Simulation summary

r²SCAN predicts that Na on Ta's site in ferroelectric LiTaO3 in R3c has a Bader charge of the Na atom (defect charge 0) of 0.86 e and a Bader charge of the Na atom (defect charge -4) of 0.86 e.